{"formula": "SnWS₂Te₂", "sg": "Cm", "xc": "HSE12s", "density of electronic states g(E) within roughly 0.2 eV on either side of the Fermi level [states/eV per atom]": 0.281}
{"formula": "ScZrN2", "sg": "P4/mmm", "case": "(110) surface, 6.8 Å film", "xc": "r2SCAN+SOC", "density of electronic states g(E) within roughly 0.2 eV on either side of the Fermi level [states/eV per atom]": 0.204}
{"formula": "Al₄Au₃PdCa₄Ge₄", "sg": "R3m", "xc": "DFT-r2SCAN", "density of electronic states g(E) within roughly 0.4 eV on either side of the Fermi level [states/eV per atom]": 0.243}
{"formula": "Al₃Pd₂La", "sg": "P6/mmm", "xc": "DFT (LDA)", "density of electronic states g(E) within roughly 0.4 eV on either side of the Fermi level [states/eV per atom]": 0.492}